First-principles data

HIrSSe in R3m was studied in PBEsol, where its hole mass (harmonic mean over directions) equals 1.024 m_e, its shear modulus (Hill average) equals 19.19 GPa, its Young's modulus (Hill average) equals 51.50 GPa, its elastic constant C11 equals 163.1 GPa and its elastic constant C12 equals 56.52 GPa.
LaYCu2O4 in P-3m1 was studied in TM (remark: doubtful), where its hole mass (harmonic mean over directions) equals 2.657 m_e.
Within AM05, ScInN2 in R3m is found to have a hole mass (harmonic mean over directions) of 0.934 m_e.
Na2SrPbI6 in R3 was studied in MVS, where its hole mass (harmonic mean over directions) equals 2.022 m_e.
LiLuPtSn in F$\bar{4}$3m was studied in r2SCAN, where its hole mass (harmonic mean over directions) equals 0.221 m_e.
Al2Ga2GeAs2Se in C2 was studied in AK13, where its hole mass (harmonic mean over directions) equals 0.402 m_e.
Within r²SCAN+D3(BJ), SrCdSn2O6 in R3 is found to have a hole mass (harmonic mean over directions) of 2.131 m_e.
Within r2SCAN, Fr2KInH2F4 in I4/mmm (remark: doubtful) is found to have a hole mass (harmonic mean over directions) of 5.058 m_e.
YCrF6 in Fm-3m was studied in r2SCAN (remark: doubtful), where its hole mass (harmonic mean over directions) equals 7.551 m_e.
La$_6$N$_2$O$_2$Se$_3$S in Cm was studied in PBEsol (remark: doubtful), where its hole mass (harmonic mean over directions) equals 1.380 m_e.
Within r²SCAN+D3(BJ), ScIn$_3$S$_6$ in R3 is found to have a hole mass (harmonic mean over directions) of 0.950 m_e.
Within r2SCAN, LiPbP in P4/nmm is found to have a hole mass (harmonic mean over directions) of 0.161 m_e.
AuAlS$_2$ in C2/c was studied in TASK, where its hole mass (harmonic mean over directions) equals 0.484 m_e.
Within r2SCAN, CaPtWO6 in P312 is found to have a hole mass (harmonic mean over directions) of 2.030 m_e.
MgSn$_2$S$_3$ in I4/mmm was studied in r2SCAN, where its hole mass (harmonic mean over directions) equals 0.183 m_e.
ordered WSe$_{1.25}$S$_{0.25}$Te$_{0.5}$ in P1 was studied in rVV10 (remark: doubtful: it relaxed to a cell whose proportions differ from the given one's by over 8%), where its hole mass (harmonic mean over directions) equals 0.995 m_e, its shear modulus (Hill average) equals 30.12 GPa, its Young's modulus (Hill average) equals 74.76 GPa, its highest zone-centre vibration of the computed cell equals 349.3 cm⁻¹, its energy of mixing from W2S3Te and W2Se3Te in the Cm structure equals 3.270 meV/atom and its Poisson's ratio (Hill average) equals 0.241.
Within MS-PBEl, KNaZrCl$_6$ in I$\bar{4}$ (remark: doubtful: it relaxed to a cell whose proportions differ from the given one's by over 8%) is found to have a hole mass (harmonic mean over directions) of 3.853 m_e.
Within mBEEF, Nb$_2$Os$_3$Sn$_2$ in R3m (remark: doubtful: the gap is so narrow that the bands may be inverted) is found to have a hole mass (harmonic mean over directions) of 0.437 m_e.
Within OFR2, BeCdSe$_2$ in Pna2$_1$ is found to have a hole mass (harmonic mean over directions) of 0.440 m_e.
Within PBEsol, Fr2ZnCdI6 in P-3m1 is found to have a hole mass (harmonic mean over directions) of 0.730 m_e, an elastic constant C11 of 23.37 GPa, an elastic constant C12 of 8.94 GPa, an elastic constant C13 of 4.39 GPa and an elastic constant C33 of 28.91 GPa.
Within PBEsol, ZrRhP in F$\bar{4}$3m is found to have a hole mass (harmonic mean over directions) of 0.387 m_e, a shear modulus (Hill average) of 62.08 GPa, a Young's modulus (Hill average) of 166.6 GPa, an elastic constant C11 of 237.6 GPa and an elastic constant C12 of 144.0 GPa.
LiSrAs in P4/nmm was studied in PBEsol (remark: doubtful), where its hole mass (harmonic mean over directions) equals 0.267 m_e.
Within WC, TiAuGa in F$\bar{4}$3m (remark: doubtful) is found to have a hole mass (harmonic mean over directions) of 0.928 m_e.
Within TASK, CsTlBr$_2$ in R$\bar{3}$m (remark: doubtful) is found to have a hole mass (harmonic mean over directions) of 1.760 m_e.
Within MS2, ordered LiNbSe$_{1.5}$S$_{0.5}$ in P3m1 is found to have a hole mass (harmonic mean over directions) of 0.670 m_e.
MgB$_2$SiO$_6$ in R$\bar{3}$ was studied in TM, where its hole mass (harmonic mean over directions) equals 1.380 m_e.
Within TASK, ordered Mg$_{0.5}$Zn$_{0.5}$SiO$_3$ in I222 is found to have a hole mass (harmonic mean over directions) of 2.434 m_e.
Within mTASK, Ba$_3$Bi$_2$Se$_6$ in R$\bar{3}$m is found to have a hole mass (harmonic mean over directions) of 0.609 m_e.
ordered LuBr$_{0.5}$Cl$_{0.5}$I$_2$ in Pm was studied in rVV10 (remark: doubtful), where its hole mass (harmonic mean over directions) equals 0.568 m_e.
Within PBEsol, YTaO$_4$ in P4/nbm (remark: doubtful) is found to have a hole mass (harmonic mean over directions) of 3.994 m_e.
Mg2GeSiSb4 in I-4 was studied in AK13, where its hole mass (harmonic mean over directions) equals 0.243 m_e.
Within SCAN+rVV10, Ca$_2$InO$_3$Cl in P4/nmm is found to have a hole mass (harmonic mean over directions) of 0.845 m_e.